Simulation summary

compound & symmetry & system & functional & remark & result \\
\hline
GaN(0001), with NH2 on three in four of the top Ga atoms and NH3 on the rest & - & band of the torsion of NH2 bonded to Ga (mixed with the Ga-N stretch of NH2 bonded to Ga; the 2nd highest in wavenumber of 4 such; 2 modes per cell), 1.0 nm² cell & PBEsol & the slab has an unscreened polarization field & intensity-weighted centroid of the harmonic frequencies 515 cm⁻¹ \\
dimerized Ge(100)-(2×1) slab with one Ge–OH and one Ge–H bond per dimer (all Ge–OH on the same side of the row) & - & gain peak (mostly the symmetric C-H stretch of CH3 bonded to N) in the infrared difference spectrum (after less before, reacting groups only, field normal to the surface, 20 cm-1 line width) of the step O-H* + Hf(NMe2)4 → O-Hf(NMe2)3* + HNMe2, slab model with a cell area of 1.3 nm² & r2SCAN+rVV10 & the product may have lower forms & harmonic normal-mode frequency 2939 cm⁻¹ \\
HZO & Pc & C-for-O substitution adjacent to a Mg-for-Hf substitution ($\mathrm{C_{O}}$–$\mathrm{Mg_{Hf}}$), polar orthorhombic phase, Hf and Zr in alternate (001) planes, charge +2, at a 3-fold site of O, C1 symmetry, local vibrational mode: the 2nd highest of 3, mainly a stretch of O-C & HSE06 at r2SCAN's lattice & its lab check passed, but had no case like this & mode frequency (harmonic) 1257 cm⁻¹ \\
4H-silicon carbide & P6$_3$mc & N-for-C substitution adjacent to interstitial O ($\mathrm{N_{C}}$–$\mathrm{O_{i}}$), 4H polytype, charge +1, Cs symmetry, local vibrational mode: the 2nd highest of 2, in a phonon gap & HSE06 at r2SCAN's lattice & its lab check passed, but had no case like this & mode frequency (harmonic) 725 cm⁻¹ \\
clean Si(111)-2×2 with adatoms & - & band of the wag of PH2 bonded to Si (one mode per cell) at the reacting site after the step PH3(g) → PH2* + H* (at an adatom and the nearest rest atom (bare Si and bare Si)), slab model with a cell area of 1.5 nm² & r2SCAN+rVV10 & the product may have lower forms & harmonic normal-mode frequency 638 cm⁻¹; harmonic vibrational frequency upon H-to-D isotopic substitution 493 cm⁻¹ \\
α-quartz silica & P3$_2$21 & Mg-for-Si substitution adjacent to a N-for-O substitution ($\mathrm{Mg_{Si}}$–$\mathrm{N_{O}}$), charge +2, C1 symmetry, local vibrational mode: the only one, mainly a stretch of O-N & PBEsol at r2SCAN's lattice & its lab check passed, but had no case like this; may lie within the host's longitudinal optical band & mode frequency (harmonic) 1257 cm⁻¹ \\
β-Si$_3$N$_4$(0001) with NH$_2$ and NH coverages of 6.0 and 6.0 nm⁻² & - & gain peak (mostly the bend of CH bonded to two C and Hf) in the infrared difference spectrum (after less before, reacting groups only, field normal to the surface, 20 cm-1 line width) of the step N-H* + HfCp(NMe2)3 → N-Hf(C5H5)(NMe2)2* + HNMe2, slab model with a cell area of 1.5 nm² & r2SCAN+rVV10 & such values missed their lab check in r2SCAN+rVV10; the product may have lower forms & harmonic normal-mode frequency 1032 cm⁻¹ \\
monoclinic hafnia & - & C-for-O substitution adjacent to a Zr-for-Hf substitution ($\mathrm{C_{O}}$–$\mathrm{Zr_{Hf}}$), charge +4, at a 3-fold site of O, C1 symmetry, local vibrational mode: the highest of 3, mainly a stretch of O-C & RPBE at r2SCAN's lattice & its lab check passed, but had no case like this & mode frequency (harmonic) 1274 cm⁻¹ \\
AlN(0001) with Al on-top site coverages θ(NH$_2$) = 0.75 and θ(NH$_3$) = 0.25 & - & band of the scissor of NH2 bonded to Al (the higher in wavenumber of 2 such; 2 modes per cell), slab model with a cell area of 1.0 nm² & r2SCAN+rVV10 & the slab has an unscreened polarization field & intensity-weighted centroid of the harmonic frequencies 1585 cm⁻¹; harmonic vibrational frequency upon H-to-D isotopic substitution 1160 cm⁻¹ \\
gaseous PO2H⁻ & - & doublet, anion of: hydridodioxophosphorus & ωB97X-D3(BJ) & - & harmonic vibrational wavenumber (mode 1 of 6, in increasing order) 438 cm⁻¹; harmonic vibrational wavenumber (mode 2 of 6, in increasing order) 794 cm⁻¹; harmonic vibrational wavenumber (mode 3 of 6, in increasing order) 941 cm⁻¹; harmonic vibrational wavenumber (mode 4 of 6, in increasing order) 1050 cm⁻¹; harmonic vibrational wavenumber (mode 5 of 6, in increasing order) 1236 cm⁻¹; harmonic vibrational wavenumber (mode 6 of 6, in increasing order) 2068 cm⁻¹ \\
hydroxylated α-Al2O3(0001), with 15.3 bridging OH per nm² & - & band of the O-H stretch of weakly hydrogen-bonded OH bonded to two Al (mixed with the O-H stretch of OH bonded to two Al; one mode per cell) at the reacting site after the step O-H* + SiH2Cl2 → O-SiH2Cl* + HCl, 1.4 nm² cell & PBEsol & such values missed their lab check in r2SCAN+rVV10; the product may have lower forms & harmonic normal-mode frequency 3643 cm⁻¹ \\
2H-MoS2 & P63/mmc & C on S's site, 2H polytype, at the measured lattice, charge 0, C3v symmetry, local vibrational mode: the highest of 2, 2-fold degenerate & r2SCAN & - & mode frequency (harmonic) 622 cm⁻¹; harmonic vibrational wavenumber (fewer displacements, as in the comparison of functionals) 626 cm⁻¹; harmonic frequency with ¹³C substituted for ¹²C at the defect C atom 599 cm⁻¹ \\
boron nitride & F-43m & interstitial H ($\mathrm{H_{i}}$), charge +1, Cs symmetry, local vibrational mode: the highest of 2, mainly a stretch of N-H & r2SCAN & rough, as the stretch pulls hard on its neighbours & mode frequency (harmonic) 3520 cm⁻¹; harmonic wavenumber with deuterium substituted for the hydrogen atom of the defect 2563 cm⁻¹; harmonic vibrational frequency with one ¹⁴N atom 1.00 Å from the defect's H replaced by ¹⁵N 3514 cm⁻¹ \\
gaseous GeH2Br⁻ & - & singlet, anion of: bromogermyl radical & ωB97X-D3(BJ) & - & harmonic vibrational wavenumber (mode 1 of 6, in increasing order) 214 cm⁻¹; harmonic vibrational wavenumber (mode 2 of 6, in increasing order) 616 cm⁻¹; harmonic vibrational wavenumber (mode 3 of 6, in increasing order) 650 cm⁻¹; harmonic vibrational wavenumber (mode 4 of 6, in increasing order) 915 cm⁻¹; harmonic vibrational wavenumber (mode 5 of 6, in increasing order) 1835 cm⁻¹; harmonic vibrational wavenumber (mode 6 of 6, in increasing order) 1837 cm⁻¹ \\
gaseous AlFBr2⁺ & - & doublet, cation of: dibromofluoroaluminium & ωB97X-D3(BJ) & - & harmonic vibrational wavenumber (mode 1 of 6, in increasing order) 125 cm⁻¹; harmonic vibrational wavenumber (mode 2 of 6, in increasing order) 132 cm⁻¹; harmonic vibrational wavenumber (mode 3 of 6, in increasing order) 168 cm⁻¹; harmonic vibrational wavenumber (mode 4 of 6, in increasing order) 343 cm⁻¹; harmonic vibrational wavenumber (mode 5 of 6, in increasing order) 364 cm⁻¹; harmonic vibrational wavenumber (mode 6 of 6, in increasing order) 982 cm⁻¹ \\
gaseous MgF2 & - & name: magnesium difluoride & ωB97X-D3(BJ) & - & harmonic vibrational wavenumber (mode 1 of 4, in increasing order) 165 cm⁻¹; harmonic vibrational wavenumber (mode 2 of 4, in increasing order) 167 cm⁻¹; harmonic vibrational wavenumber (mode 3 of 4, in increasing order) 562 cm⁻¹; harmonic vibrational wavenumber (mode 4 of 4, in increasing order) 876 cm⁻¹ \\